DFT results

With r²SCAN+SOC, we obtain for the neutral Ca_Hf defect in CaHfCu4Al2 (space group P-6m2) (32-atom simulation cell) a N(E) within ~0.4 eV of EF of 0.426 states/eV per atom.